Computed values

## BaCd₂Pt₂ (space group I4/mmm, tetragonal), wavelength: 633, thickness: 10
PBEsol, for the best-conducting or the mean polarisation results
ħω_p of the lowest plasmon (most conductive polarisation or polarisation average): 5.67 eV

## ullmannite NiSSb
r²SCAN, for the best-conducting or the mean polarisation results
ħω_p of the lowest plasmon (most conductive polarisation or polarisation average): 6.21 eV

## CaPtSi (space group P2₁3, cubic)
r²SCAN, for the best-conducting or the mean polarisation results
ħω_p of the lowest plasmon (most conductive polarisation or polarisation average): 13.37 eV

## ordered K₀.₅Na₀.₅Cu₂S₂ (space group P2/m, monoclinic)
r²SCAN, for the best-conducting or the mean polarisation results
ħω_p of the lowest plasmon (most conductive polarisation or polarisation average): 2.02 eV

## BaO₃Os (space group Pm-3m, cubic)
r²SCAN, for the best-conducting or the mean polarisation results
ħω_p of the lowest plasmon (most conductive polarisation or polarisation average): 1.57 eV

## NaSe₆Th₂ (space group Pmm2, orthorhombic)
r²SCAN+rVV10, for the best-conducting or the mean polarisation results
remark: above a zero of ε1 at 2.54 eV that is too damped to count
ħω_p of the lowest plasmon (most conductive polarisation or polarisation average): 15.56 eV

## GaLi₃Pd (space group R3m, rhombohedral), wavelength: 633, thickness: 10
PBEsol, for the best-conducting or the mean polarisation results
remark: above a zero of ε1 at 4.44 eV that is too damped to count
ħω_p of the lowest plasmon (most conductive polarisation or polarisation average): 12.45 eV

## CuIn₂ (space group Fm-3m, cubic), wavelength: 633, thickness: 10
r²SCAN, for the best-conducting or the mean polarisation results
ħω_p of the lowest plasmon (most conductive polarisation or polarisation average): 11.99 eV